Calculated properties

PBEsol+SOC gives face-centered cubic platinum a critical temperature for superconductivity with Coulomb parameter μ* = 0.10 of 1.0 K and a critical temperature for superconductivity with Coulomb parameter μ* = 0.16 of 0.23 K.
r2SCAN+U and HSE06 gives K2Mn(SO4)2·2H2O in P-1 an ε_∞ of 2.33, a phonon contribution to the static permittivity of 3.85, an optical refractive index of 1.53, a n_max − n_min of 0.046, a reflectivity below the band gap of 0.044 and an electronic dipole polarizability of 16.5 Å³ per formula unit.
DFT (r2SCAN) gives Cu3NbTe2S2 in Cmm2 a calculated spin-orbit-corrected direct band-gap energy of 1.62 eV.
DFT (r2SCAN) gives Dy2HfS5 in Pnma a highest phonon frequency ω_max of 368 1/cm, an ω_LO,max at Γ of 368 1/cm, an average phonon frequency ⟨ω⟩ of 200 1/cm, a Debye characteristic temperature from the first moment of the phonon spectrum of 383 K, a largest gap in the vibrational density of states (VDOS) of 0 1/cm and a zero-point vibrational energy (ZPVE) of 37.1 meV/atom.
r2SCAN+SOC gives conduction electrons in AgCu2SbS4 in I-42m (remark: The undoped crystal's own electrons and holes change the coefficient by 10 μV/K or more up to 10¹⁸ per cm³ at 300 K, up to 10¹⁹ at 600 K and up to 10²⁰ at 900 K, and the second set's often at heavier doping and lower temperature too. Those values hang on the gap, and on giving electrons and holes the same relaxation time. r2SCAN usually makes a gap too narrow. HSE06 gives these bands a gap of 0.72 eV) a peak thermoelectric power factor per relaxation time at 600 K for a thermopower magnitude of 100 μV/K or more of 14 ×10¹⁰ W/(m K² s).
DFT (r2SCAN) predicts that MgP2 in P4_32_12 has an ordinary refractive index of 2.685 and a n (E ∥ c) of 2.492.
DFT (r2SCAN) gives Rb3NpO4(OH)2·3H2O in C2/c a constant-volume specific heat (Cv, 298 K) of 0.495 kJ/(kg K).
DFT (r2SCAN) gives Zn2TaN3 in Cmc2_1 a Zn RMS displacement per axis at 298 K of 0.082 Å, a Ta RMS displacement per axis at 298 K of 0.062 Å and a N RMS displacement per axis at 298 K of 0.076 Å.